{"compound": "InGaAl8As4P6", "space_group": "Pm, #6", "method": "PBEsol+D3(BJ)", "theoretical Eg^dir [eV]": 1.297}
{"compound": "Zn5HgSe3Te3", "space_group": "P3m1, #156", "system": "under an applied pressure of 1.5 GPa", "method": "hybrid DFT (HSE06)", "theoretical Eg^dir [eV]": 1.291, "median optical transition energy [eV]": 5.580}
{"compound": "TiSi2C3", "space_group": "P3m1, #156", "system": "under an applied pressure of 6 GPa", "method": "HSE03", "theoretical Eg^dir [eV]": 2.038}
{"compound": "Ba2Lu2O5", "space_group": "P4/mmm, #123", "method": "hybrid DFT (HSE06)", "theoretical Eg^dir [eV]": 3.454, "hole effective mass mh* harmonically averaged over directions [m0]": 1.299, "Voigt–Reuss–Hill shear modulus [GPa]": 26.20, "isotropic Young's modulus in the Voigt–Reuss–Hill (VRH) scheme [GPa]": 72.48, "elastic stiffness c11 [GPa]": 149.4, "elastic stiffness c12 [GPa]": 145.5}
{"compound": "SrPb4Se4S", "space_group": "Immm, #71", "system": "(100) biaxial strain, ε = -2%", "method": "hybrid DFT (HSE06)", "theoretical Eg^dir [eV]": 1.203, "E_strain [meV/atom]": 7.601, "average in-plane normal stress (+ tensile, − compressive) [GPa]": -2.103}
{"compound": "Sr6CTeCl6", "space_group": "P4/mmm, #123", "method": "r2SCAN0", "remark": "doubtful", "theoretical Eg^dir [eV]": 0.578}
{"compound": "C4H10N2S4", "space_group": "P21/c, #14", "method": "HSE06+D3(BJ)", "theoretical Eg^dir [eV]": 1.649}
{"compound": "BaMgSeSO8", "space_group": "R3, #146", "method": "hybrid DFT (HSE06)", "theoretical Eg^dir [eV]": 6.527}